Simulation summary

We ran HSE06 on AgGa₂Zn₅ (I4/mmm, no. 139) (remark: doubtful) and found that its density of states within about 0.2 eV of the Fermi level is 0.253 states/eV per atom.

When TiRhCu (C2/c, no. 15) (biaxial ε_∥ = +1.5%, (010) plane) is calculated with r²SCAN+D3(BJ)-ATM, the density of states within about 0.2 eV of the Fermi level is 0.464 states/eV per atom, the energy relative to the unstrained cell is 6.711 meV/atom and the mean in-plane stress, positive in tension is 5.041 GPa.

When W₂CoPt (Pmm2, no. 25) is calculated with r²SCAN, the density of states within about 0.2 eV of the Fermi level is 0.524 states/eV per atom, the mean Fermi velocity is 4.906 10⁵ m/s, the Drude plasma energy (mean over directions) is 5.149 eV and the resistivity times mean free path, ρλ (mean over directions) is 9.999 10⁻¹⁶ Ω m².

When Ti2InN (P63/mmc) is calculated with OFR2, the density of states within about 0.2 eV of the Fermi level is 0.529 states/eV per atom.

When TiAgAl₂ (P4mm, no. 99) is calculated with HSE06, the density of states within about 0.2 eV of the Fermi level is 0.381 states/eV per atom and the mean Fermi velocity is 5.530 10⁵ m/s.

We ran TPSS on Ti₃Mo₂Ni (P4/mmm, no. 123) and found that its density of states within about 0.2 eV of the Fermi level is 1.052 states/eV per atom.

We ran LDA (VWN) on Mg4LaCd (P4/mmm) and found that its density of states within about 0.2 eV of the Fermi level is 0.551 states/eV per atom.

When Cu₅Si (pentacopper silicide) (R32, no. 155) is calculated with AM05, the density of states within about 0.2 eV of the Fermi level is 0.285 states/eV per atom.

We ran PBEsol on YNbN₂ (R3̄m, no. 166) and found that its density of states within about 0.2 eV of the Fermi level is 0.363 states/eV per atom, its mean Fermi velocity is 5.548 10⁵ m/s, its shear modulus (Hill average) is 151.8 GPa, its Young's modulus (Hill average) is 378.2 GPa, its elastic constant C11 is 432.8 GPa and its elastic constant C12 is 131.6 GPa.

We ran HISS on LaRhIn2 (Cmcm) and found that its density of states within about 0.2 eV of the Fermi level is 0.323 states/eV per atom.

When MoV₂TaC₄ (Pmm2, no. 25) is calculated with r²SCAN, the density of states within about 0.2 eV of the Fermi level is 0.469 states/eV per atom.

When YAu2Zn3 (P6/mmm) is calculated with HISS, the density of states within about 0.2 eV of the Fermi level is 0.284 states/eV per atom.

We ran r²SCAN on WRu₃Co₂ (P6̄m2, no. 187) and found that its density of states within about 0.2 eV of the Fermi level is 1.020 states/eV per atom, its spin polarisation near the Fermi level is -1.54 % and its largest spin moment on one atom is 1.777 μB.

We ran MS1 on InAl₃As₄ (I4/mmm, no. 139) and found that its density of states within about 0.2 eV of the Fermi level is 0.458 states/eV per atom.

We ran HISS+SOC on AlLaZnIn₂ (I4̄m2, no. 119) and found that its density of states within about 0.2 eV of the Fermi level is 0.221 states/eV per atom.

When La₃Rh₂In₃ (P6̄2m, no. 189) is calculated with MS2, the density of states within about 0.2 eV of the Fermi level is 0.701 states/eV per atom.